First-principles data

At the r²SCAN+rVV10, against HSE06's band edges level, H in an interstitial position (H_{i}) in Cu3NbTe2S2 (Cmm2) shows a position of the defect's donor level below E_CBM of 1.04 eV, an acceptor energy level E_A measured from the top of the valence band of 0.96 eV and a deepest defect level measured from the nearest band edge of 0.70 eV. According to r²SCAN+rVV10, against HSE06's band edges, an As dopant on a Se site (As_{Se}) in ordered RaTe0.5Se0.5 (R-3m) has a position of the defect's donor level below E_CBM of 2.25 eV, an acceptor ionization energy of the dopant of 1.22 eV and a deepest defect level measured from the nearest band edge of 1.22 eV. According to r²SCAN, against HSE06's band edges, H in an interstitial position (H_{i}) in ordered Ga0.6Al0.4P (Cmc2_1) has a position of the defect's donor level below E_CBM of 1.31 eV, an acceptor level of interstitial hydrogen above the valence-band maximum of 1.06 eV and a deepest defect level measured from the nearest band edge of 1.06 eV. At the r²SCAN+rVV10, against HSE06's band edges level, interstitial H in Pb3Br7 (C2/m) shows a position of the defect's donor level below E_CBM of 1.49 eV, an acceptor level of interstitial hydrogen above the valence-band maximum of 2.35 eV and a deepest defect level measured from the nearest band edge of 1.47 eV. At the r²SCAN+rVV10, against HSE06's band edges level, interstitial H in MoRe2Se4 (P-1) shows a position of the defect's donor level below E_CBM of 0.33 eV, an acceptor level of interstitial hydrogen above the valence-band maximum of 1.38 eV and a deepest defect level measured from the nearest band edge of 0.33 eV. At the r²SCAN+rVV10, against HSE06's band edges level, interstitial H in YAgTe2 (P-421m) shows a position of the defect's donor level below E_CBM of 0.78 eV, an acceptor level of interstitial hydrogen above the valence-band maximum of 0.66 eV and a deepest defect level measured from the nearest band edge of 0.66 eV. At the r²SCAN+rVV10, against HSE06's band edges level, H in an interstitial position (H_{i}) in antifluorite Na2Po shows a position of the defect's donor level below E_CBM of 0.51 eV, an acceptor level of interstitial hydrogen above the valence-band maximum of 1.48 eV and a deepest defect level measured from the nearest band edge of 0.51 eV. At the r²SCAN, against HSE06's band edges level, a Mg dopant on an Al site (Mg_{Al}) in β-AlH3 shows a position of the defect's donor level below E_CBM of 2.60 eV, an acceptor energy level E_A measured from the top of the valence band of 1.71 eV and a deepest defect level measured from the nearest band edge of 1.71 eV.